formula & system & functional & remark & width of a shear domain wall in the Frenkel–Kontorova model [nm] \\
\hline
bilayer of BiTeBr (Te-Bi-Br from the bottom) on BiTeBr (Br-Bi-Te from the bottom) sliding from AcB CaB to AcB AbC stacking & stacking listed bottom to top, anions in uppercase & optB86b-vdW & the same calculation in r2SCAN+rVV10 missed its lab check; sensitive to the choice of valence shells & 2.46 \\